ωB97M-V//ωB97X-D3(BJ) run on MoOF + O⁺ dissociation channel of isolated MoO₂F⁺ (remark: not checked against measurements) finished: 0 K dissociation energy = 10.24 eV
LAK on r2SCAN geometries run on amorphous Ga-Zn oxide (Ga:Zn = 1:1), O atom (bonded to 2 Ga and 2 Zn at 1.85 to 2.46 Å), defect-free, quenched sample 1 (remark: such values missed their lab check; a learned potential made the glass) finished: ¹⁷O quadrupolar coupling constant C_Q = -2.78 MHz
HSE06 ΔSCF on r2SCAN+rVV10 geometries run on InGaZnO₄ (amorphous, 6.9 surface OH per nm²), N atom (bonded to 2 C and Si, and to Ga of the surface) of intact adsorbed SiH(NMe2)3, coverage 0.86 per nm² (remark: not checked against measurements; one small patch, and a learned potential made the glass; the surface is metastable, as it has a lower form; at best metastable, as a reacted form is lower) finished: N 1s core-level shift relative to N bonded to 2 C and Si in gas-phase SiH(NMe2)3 = 0.44 eV
HSE06 hybrid DFT run on monoclinic HfO2 [P21/c], interstitial Hf, charge +1, spin 1/2, about C1 symmetry, nucleus: Hf with 7 O at 2.11 to 2.47 Å and 2 Hf at 2.56 to 2.72 Å, part of the defect and with the most spin (remark: hardly checked against measurements for such a metal; the orbital term is left out, and may be large; the isotropic part lacks core polarization) finished: ¹⁷⁷Hf A-tensor eigenvalue of smallest magnitude = 144 MHz, ¹⁷⁷Hf principal hyperfine coupling constant (middle by magnitude) = 147 MHz, largest-magnitude principal value of the ¹⁷⁷Hf hyperfine tensor = 194 MHz
scalar-relativistic r2SCAN run on an isolated pair of neutral Be and C atoms, lowest electronic state found, positive if the C end is positive finished: dipole at 0.6 Å internuclear separation = -2.46 D, dipole at 0.7 Å internuclear separation = -2.64 D, dipole at 0.8 Å internuclear separation = -2.58 D, dipole at 0.9 Å internuclear separation = -2.51 D, dipole at 1 Å internuclear separation = -2.58 D, dipole at 1.1 Å internuclear separation = -4.03 D
HISS run on 4H-SiC [P63mc], Ti on Si's site next to a vacancy of C, on the hexagonal site of C and the quasi-cubic site of Si, net spin 0 μB at charge +2 and 1 μB at charge +1 (remark: such values missed their lab check) finished: reorganization energy in charge state +2, from the optimized geometry of charge state +1 = 0.46 eV, S (q = +2, from the q = +1 geometry) = 9.6, ħΩ (charge +2, +2/+1 configuration coordinate) = 42 meV, reorganization energy in charge state +1, from the optimized geometry of charge state +2 = 0.45 eV, S (q = +1, from the q = +2 geometry) = 9.5, ħΩ (charge +1, +2/+1 configuration coordinate) = 41 meV
RPBE//rev-vdW-DF2 run on surface decomposition of SiHCl₂* to SiHCl* + Cl* on the Si termination of tetragonal-phase WSi₂(112) (remark: not checked against measurements) finished: ΔE of reaction with adsorbates at infinite separation = -0.28 eV
DFT (PBEsol) run on adsorbed Ag5 cluster on the basal plane of monolayer 1T-HfS₂, lowest form found, unreacted with the surface (remark: the same calculation in r2SCAN+rVV10 missed its lab check) finished: per-atom dissociation energy of the supported cluster into isolated adatoms = 0.29 eV, single-atom removal energy, referenced to an isolated adatom on the surface = 0.20 eV, E/atom above the bulk metal = 1.10 eV, Eb = (E_slab + n E_atom − E_cluster/slab)/n = 1.98 eV, fragmentation energy into adsorbed clusters of 3 and 2 atoms = 0.96 eV
r2SCAN meta-GGA run on one oxygen atom per cell adsorbed on CsCl-type RhAl(110), 100 Å² surface cell (remark: not checked against measurements; a wider cell would probably scatter more) finished: k∥-conserving fraction of electron reflection = 0.73, interband reflection probability of electrons = 0.19
ωB97M-V//ωB97X-D3(BJ) run on gas-phase dissociation Si(OH)3(OMe) → Si(OH)3 + OCH3 (remark: not checked against measurements) finished: bond dissociation energy D_0 = 5.32 eV
a mean-field microkinetic model on r2SCAN+rVV10//rev-vdW-DF2 (worse than guessing on published processes) run on thermal ALD NiAl film deposited by pulsing Ni(Me-amd)2 first, AlI₃ second and H₂ third onto NiAl(110) terminated by both Al and Ni, doses: 10 Pa for 2 s then 100 Pa for 10 s then 100 Pa for 10 s, with 5 s purges, Me-amd: N,N'-dimethylacetamidinate (remark: this model missed its lab check; growth from the precursor alone may be false; the precursor already loosens a ligand as it lands; the model has no sink for the precursor's carbon, so any that stays limits growth; self-limited growth, off the film's composition, with solid C favoured; not yet steady; may be a numerical spike) finished: net Al loading per cycle at T = 100 °C = 0.00 atoms/nm², net Ni loading per cycle at T = 100 °C = 0.28 atoms/nm²
r2SCAN+rVV10 run on tetragonal (P42/nmc) Hf0.5Zr0.5O2 with Al on 12.5% of the cation sites, Ge on 6.25% of the cation sites and compensating vacancies on 3.12% of the O sites, stress-free, one quasi-random Hf13Zr13Al4Ge2O62 cell (remark: not checked against measurements; the tetragonal cell is distorted, and is tetragonal only on average) finished: ε∞ (mean) = 4.61
ωB97M-V//ωB97X-D3(BJ) run on gas-phase addition of N₂H₄ to MoO₂I₂ to form MoO(NH₂NH)(OH)I₂ (remark: not checked against measurements) finished: enthalpy of reaction at 298 K = -50.6 kJ mol⁻¹, Gibbs free energy of the products relative to the reactants at 100 °C and 1 bar = 14.8 kJ mol⁻¹, Gibbs free energy of the products relative to the reactants at 200 °C and 1 bar = 32.1 kJ mol⁻¹, Gibbs free energy of the products relative to the reactants at 300 °C and 1 bar = 49.1 kJ mol⁻¹, Gibbs free energy of the products relative to the reactants at 400 °C and 1 bar = 65.7 kJ mol⁻¹
LAK on r2SCAN geometries run on In-Ga-Zn oxide (amorphous, 10:1:1 metal atomic ratio), O atom (bonded to 4 In; 2.71 Å from the defect) at interstitial H (charge +1; as a hydroxyl; nearest metals Zn at 2.2 Å, In at 2.6 Å, In at 2.7 Å, In at 2.8 Å and In at 2.9 Å) (remark: such values missed their lab check; a learned potential made the glass) finished: ¹⁷O quadrupolar coupling constant C_Q = -1.85 MHz
r2SCAN+rVV10 run on C2H6 adsorbed on amorphous SiO2 with 4.1 OH per nm², coverage 0.69 per nm², intact (remark: one small patch, and a learned potential made the glass; the surface is metastable, as it has a lower form) finished: surface deformation energy = 0.00 eV, adsorbate strain energy (distortion/interaction analysis) = 0.00 eV, interaction energy between the distorted adsorbate and distorted surface = -0.36 eV, E_ads,nl (nonlocal dispersion part of the adsorption energy) = -0.19 eV
transition-state theory on rev-vdW-DF2//r2SCAN+rVV10 run on clean W(110) surface, reaction Mo(C6H6)2 → C12H11Mo* + H* (by C-H scission) at a full inhibitor layer of (dimethylamino)trimethylsilane (bound by SiMe3(NMe2) → SiC5H14N* + ½ H2; 2.0 per nm²), less one molecule per cell,, 1.48 nm² cell, gas at 10 Pa (remark: not checked against measurements; a structure isn't fully relaxed; with estimated vibrations) finished: log10 of the probability of reaction per gas-surface collision at 250 °C = 0.0
r2SCAN+rVV10 run on Mn_2 on graphene, lowest form found, unreacted with the surface (remark: this method missed its lab check) finished: per-atom dissociation energy of the supported cluster into isolated adatoms = 0.38 eV, single-atom removal energy, referenced to an isolated adatom on the surface = 0.76 eV, Eb = (E_slab + n E_atom − E_cluster/slab)/n = 0.78 eV
TASK on r2SCAN geometries run on heavily doped SiGe (F-43m) with 3.7% substitution of Ge by In ([In] = 8.7×10²⁰ cm⁻³), ordered alloy, periodic array of neutral dopants, at the undoped r2SCAN lattice, no spin-orbit coupling (remark: not checked against measurements) finished: CBM-referenced L-valley energy of the dopant-free host = 0.541 eV, L-valley energy shift with respect to the CB edge due to doping = -0.001 eV
r2SCAN meta-GGA run on an O vacancy with added F near the interface of amorphous SiO2 on amorphous InGaZnO4 (model 2), 3.4 Å into the amorphous InGaZnO4 from interface 2 (remark: one site in one model; includes a wider rearrangement of the stack; a lower structure may be missing; not checked against measurements) finished: Eb(F) referenced to F interstitial 7.0 Å inside a-InGaZnO₄, bound > 0, EF = EV of a-InGaZnO₄ = 1.95 eV, Eb (positive if bound) vs. interstitial F 7.0 Å into amorphous InGaZnO₄, EF at mid-gap of amorphous InGaZnO₄ = 2.49 eV
ωB97X-D3(BJ) run on gaseous CaS⁺, doublet, cation of: calcium monosulfide finished: ZPE correction = 0.027 eV, vibrational constant ωe = 435 cm-1
harmonic transition-state theory on r2SCAN+rVV10//rev-vdW-DF2 run on CH₃CH₂CH₃(ads) → CH₃CHCH₃(ads) + H(ads) on C54-TiSi₂(131) (Si/Ti termination, a < b < c) (remark: the same calculation in rev-vdW-DF2 missed its lab check on barriers) finished: log₁₀ of the forward rate constant kf (s⁻¹) at 200 °C = 3.9, log₁₀ of the forward rate constant kf (s⁻¹) at 300 °C = 5.3, log₁₀ of the forward rate constant kf (s⁻¹) at 400 °C = 6.4, common logarithm of the rate constant of the back reaction in s⁻¹ per site, at 300 °C and unit coverages = 8.0, base-10 logarithm of the reactive sticking coefficient at 300 °C = -4.2
a mean-field microkinetic model on RPBE//rev-vdW-DF2 (worse than guessing on published processes) run on thermal ALD of Ru on Ru(0001) from Ru(dmbd)(CO)3, then O3, doses: 10 Pa for 2 s then 100 Pa for 10 s, with 5 s purges, dmbd: 2,3-dimethylbutadiene (remark: this model missed its lab check; the model has no sink for the precursor's carbon, so any that stays limits growth; self-limited growth) finished: net Ru loading per cycle at T = 200 °C = 2.2 atoms/nm², net Ru loading per cycle at T = 300 °C = 1.8 atoms/nm², net Ru loading per cycle at T = 400 °C = 0.28 atoms/nm²
r2SCAN with semicore states run on In-Ga-Zn oxide (amorphous, 3:2:1 metal atomic ratio), O atom (bonded to 2 In and 2 Ga at 1.90 to 2.41 Å), defect-free, quenched sample 1 (remark: such values missed their lab check; a learned potential made the glass) finished: ¹⁷O quadrupolar coupling constant C_Q = 3.62 MHz
HSE06 + Boltzmann transport with a constant mean free path run on michenerite (PdBiTe), r2SCAN structure (remark: not checked against measurements; without dispersion, so weakly bound layers or chains may lie too far apart) finished: orbital magnetoresistance with the field perpendicular to the current (three-axis average, field × mean free path = 100 T nm) = 1.8 %, orbital magnetoresistance with the field perpendicular to the current (three-axis average, field × mean free path = 1000 T nm) = 66 %, longitudinal orbital MR ratio [ρ(B) − ρ(0)]/ρ(0) at Bℓ = 100 T nm, three-axis mean = 1.1 %, longitudinal orbital MR ratio [ρ(B) − ρ(0)]/ρ(0) at Bℓ = 1000 T nm, three-axis mean = 32 %